DFT results

A sheet of InGaSSe (space group P63mc) (2 layers) was studied in rev-vdW-DF2, where its cleaving energy equals 0.3 J/m^2.